Computed values

compound & symmetry & theory & volume per atom [Å³ per atom] \\
\hline
rhombohedral KSr3Ir8 & R32, #155 & r2SCAN & 24.3 \\